DFT results

Within r2SCAN+rVV10, C₂₄H₂₂Mn₃N₂₈ [C2] is found to have a Bader volume averaged over Mn sites of 10.1 Å³, a Bader volume averaged over C sites of 10.4 Å³, a Bader volume averaged over N sites of 14.2 Å³ and a Bader volume averaged over H sites of 5.5 Å³.